DFT results

compound; symmetry; system; method; remark; result
HfZr₂N₃; I4/mmm, #139; +2% equibiaxial strain in (100); optB86b-vdW; -; cell volume per atom 12.2 Å³ per atom
CuInCl₄; P2/m, #10; at 8 GPa; PBE+D3(BJ); -; cell volume per atom 18.8 Å³ per atom
LuNbN₂Br₂; -; nanosheet; DFT-PBE; -; theoretical energy band gap 0.89 eV
MnFeO3; R3c; -; DFT-PBE; -; E_form -1.49 eV atom⁻¹
CuMnSb; I-4m2, #119; ε_[110] = +1%, uniaxial; SevenNet-0 (machine-learned potential); doubtful; "total energy per atom referenced to zero strain 0.272 meV per atom; uniaxial stress (+ tensile, − compressive) 0.469 GPa"
KAs; P2₁2₁2₁, #19; at 3 GPa; DFT-PBEsol; -; theoretical energy band gap 0.84 eV
W₂Mo₂STe₇; Pm, #6; ε_[100] = -2%, uniaxial; DFT (LDA); doubtful; effective mass of electrons 0.50 m_e
GeSiC; Imm2; -1% biaxial strain in the (001) plane; RPBE; -; density of states N(E) averaged over approximately E_F ± 0.2 eV 0.119 states/eV per atom